DFT results

chalcopyrite AgAlTe₂, chromium incorporated on the silver sublattice (Cr_Ag), 1 in 8 by HSE06 -> energy of substitution 0.17 eV
Sr2Ga3 [Fdd2], (100) surface, 7.8 Å film by r2SCAN -> work function φ 2.53 eV
VNbO₄ (vanadium niobium oxide) [C2/m], (110) surface plane, 7.3 Å film by r2SCAN -> EA 4.27 eV
Se7 Ta1 Te1 W3 [P3m1] by rVV10 -> average DOS within approximately ±0.4 eV of the Fermi level 0.275 states/eV per atom
Hf₂S₃ (hafnium sulfide) [R3̄], neutral hafnium monovacancy (V_Hf) (site 1 of 3), 30-atom cell, S-rich by HSE06 (remark: doubtful: it includes the strain energy of another functional's geometry) -> ΔE_f -3.28 eV
Co8Pt3 [C2/m] by r2SCAN+rVV10 -> net spin moment 1.50 μ_B/atom
LaPtAs (lanthanum platinum arsenide) [I4₁md], (110) surface plane, 4.5 Å film by HSE06 -> work function φ 3.51 eV
Zn3STe2 [Imm2], (010) surface, 12.4 Å film by r2SCAN+SOC (remark: doubtful: it includes the strain energy of another functional's geometry) -> specific surface energy 0.30 J/m²